Simulation summary

Within PBE, In₂SiGeO₇ (Cm) (remark: doubtful) is found to have a harmonic mean of the directional hole effective masses of 2.324 m₀.
Within PBEsol, AlIn₃P₃Sb (Aem2) (remark: doubtful: the gap is so narrow that the bands may be inverted) is found to have a harmonic mean of the directional hole effective masses of 0.361 m₀.